First-principles data

1. Li2Na2TeSe (space group No. 160): SevenNet-0 (machine-learned potential) volume 25.6 Å³ per atom
2. MgCd3Te2Se2 (space group No. 6): PET-OMAD-S (machine-learned potential) volume 30.8 Å³ per atom